Simulation summary

At the r2SCAN+rVV10 level, Mo(NtBu)2(NMe2)2 adsorbed on TiN(111), with a full layer of O in the places of the next N (molecularly adsorbed at 0.68 per nm²) (remark: an idealized termination; a bond of the surface opens) shows a shortest bond from adsorbate N to surface Ti of 2.05 Å, a largest change in Mo-N bond length on adsorption of 0.172 Å and a largest change in C-N bond length on adsorption of 0.040 Å. At the rev-vdW-DF2 level, the dissociation of cyclo[CH₂CH₂CHCHCH]* into CpH* and H* on the Mo(110) surface (remark: not checked against measurements) shows a Δ_rE for separately adsorbed species of -0.62 eV. At the r2SCAN on r2SCAN+rVV10 geometries level, an O atom (in OH; bonded to H, and to Si of the surface; accepting an H bond from O) of reacted H2O2 (split into 2 × OH (on Si)) on Si(100)-(2×1), with one OH and one H on each dimer, and every OH on the same side of the row (coverage 0.85 per nm²) (remark: other products may be lower) shows an atoms-in-molecules (AIM) charge on O in the ground state of -1.43 e, a Q_Bader of O (final state, incl. core-hole charge) of -0.83 e and an adsorbate's uptake of Bader electrons in response to core ionisation (overstates the charge transfer) of 0.19. At the harmonic transition-state theory on RPBE//rev-vdW-DF2 level, the reaction Al(CH3CH(CH2)CH3)3* → Al(CH3CH(CH2)CH3)2* + CH3CH(CH2)CH3* on Al-terminated θ-CuAl2(001) precovered with 2.7 CH3CH(CH2)CH3 per nm² (lateral cell area: 1.83 nm²) (remark: the layer rearranges into a higher form than its reference, and a lower one may exist; the search may have missed a lower arrangement of the layer; no saddle, as the path falls straight to the products; may be too fast, as any rise to the separated fragments isn't counted) shows a log10 of the reactive sticking coefficient at 300 °C, neglecting site blocking by the layer of -29.3.